Within r2SCAN+rVV10, orthorhombic Cd$_{3}$SeS$_{2}$ (space group Fdd2) (calculated at 300 K) is found to have a frequency below which phonons contribute 50% of κ$_{L}$ of 28 cm-1 and a frequency below which phonons contribute 90% of κ$_{L}$ of 66 cm-1. Within r2SCAN, orthorhombic CaIrSn$_{2}$ (space group Cmcm) is found to have a percentage lattice strain Δa/a at 1% volume dilatation of 0.17, a percentage b-axis strain at 1% volumetric strain of 0.43 and a percent c-axis strain at 1% volumetric strain of 0.41. Within r2SCAN, the Te 3d core level of rhombohedral ordered Sn$_{0.75}$Ge$_{0.25}$Te (space group R3m) (reference: NiTe2, in space group 164) is found to have a binding energy relative to the valence band maximum of 572.82 eV, a shift in binding energy of 0.20 eV, a core-level shift excluding final-state screening of -0.20 eV and a final-state contribution to the core-level shift of 0.40 eV. Zn2SnGeP4 (space group I-4) was studied in r2SCAN, where its largest electro-optic tensor element r$_{ij}$ equals 2.92 pm/V, its maximum electro-optic figure of merit n³r equals 101 pm/V and its largest electro-optic n³r normalised to the permittivity along the field equals 8.00 pm/V.